## pair of bare Ru(0001) and, as its reference, amorphous HfO2 with 6.7 OH/nm², initial uptake of HfI4 after the inhibitor trimethoxy(propyl)silane (100 Pa; a layer with a one-molecule gap in each cell wherever it stays), precursor pressure at the surface 10 Pa
transition-state theory on r2SCAN+rVV10 (no better than guessing on published processes) results
remark: this method missed its lab check on sticking probabilities; first steps on ideal surfaces, not a film's selectivity; one patch of a glass that a learned potential made; the limits are for a further step that takes 1 s or no time; this approach missed its lab check on selectivity; uptake on Ru(0001) may be too high
lower bound on the base-10 logarithm of the uptake rate on Ru(0001) relative to HfO2 at 150 °C: 0.0
upper limit of log10 of the uptake rate on Ru(0001) over that on HfO2 at 150 °C: 3.1